DFT results

Q: What does DFT (r2SCAN) give for Y8PtIn2 in C2/m, No. 12?
A: The ε1 at 633 nm is -4.4 and the ε2 at 633 nm is 17.

Task: estimate the DFT (r2SCAN) result for Zn4BeS5 in I-4m2, No. 119.
Answer: electron effective mass m* 0.25 m_0

Task: estimate the DFT (r2SCAN) result for NiPdZnAl in P4mm, No. 99.
Answer: cell volume per atom 12.9 Å³/atom

Q: What does DFT (r2SCAN) give for ErIrGa in Pnma?
A: The ωp is 3.67 eV, the r.m.s. Fermi speed is 4.34 ×10⁵ m/s, the ρ0λ product is 16.8 ×10⁻¹⁶ Ω m², the ħω_p,min is 2.19 eV, the largest principal value of ωp is 4.75 eV and the ρλ along the most favorable axis is 10.5 ×10⁻¹⁶ Ω m².